compound; space group; system; functional; remark; net spin moment [μB per atom]
CoNi₅; P4/mmm; (1 1 0) slab, 5.2 Å film; HSE12; doubtful: the run may have ended in a false, metastable or unconverged electronic or spin state; 1.09
K2NiF4-type K₂CoF₄; -; -; HSE; -; 0.43
Rh₂Co₃Ni; P3m1; (11-20) slab, 5.1 Å film; r²SCAN; -; 1.48
RhCoP; P4/nmm; (1 0 0) slab, 3.5 Å film; GGA-PBEsol; -; 0.26
IrNi₄; I4/m; (1 1 0) slab, 11.9 Å film; r²SCAN; -; 0.76
Rb₂P₂MnS₆; P2₁/c; (0 1 0) slab, 6.1 Å film; HSE; -; 0.45
Mg₂MnPd₃; P-3m1; (10-10) slab, 3.8 Å film; HSE; not the ground state; 0.84
Fe₉Se₈; Fm-3m; -; GGA-PBEsol; doubtful; 0.83
PuNiC2; Amm2; -; r²SCAN; -; 1.37
HfZr₂TiMo₂O₁₂; P1; -; GGA-PBEsol; -; 0.22
post-perovskite CaRhO₃; -; -; r²SCAN; -; 0.20
Co₃Zn; R-3m; -; r²SCAN; -; 1.33
PtV2Se6; C2/m; -; r²SCAN; -; 0.25
VHf₂SeS₅; Cm; -; LDA; -; 0.11
NbMnRuGa; F-43m; -; r²SCAN; -; 0.25
MnFe₂PdNi₂; P4/mmm; (1 1 0) slab, 3.7 Å film; HSE; -; 2.14
Y₃MnAl₃Si₂; P-62m; (10-10) slab, 17.7 Å film; GGA-PBEsol; not the ground state; 0.25
NpSe; Fm-3m; (0 0 1) slab, 11.4 Å film; r²SCAN; doubtful: the cells may be in different spin or electronic states, so their differences needn't come from the stated change; 2.23
B1 PuSb; -; (0 0 1) slab, 9.2 Å film; PBEsol+SOC; -; 2.34
Cr₂Al; P-3m1; (10-10) slab, 10.5 Å film; GGA-PBEsol; -; 0.34
PdNi5; P-3m1; (10-10) surface, 8.8 Å film; HSE; doubtful: the cells may be in different spin or electronic states, so their differences needn't come from the stated change; 0.81
NbCo₄Ag; F-43m; -; HSE; -; 1.02
Sr₂CaNi₉; R3m; -; GGA-PBEsol; doubtful; 0.19
MnTa₂F₁₂; P-1; atomically thin sheet, 2 layers; HSEsol; -; 0.33